DFT results

Task: estimate the r2SCAN+D4 result for the (100) surface of InAl2NP2 in Imm2 (5.6 Å film).
Answer: valence band maximum below the vacuum level 5.60 eV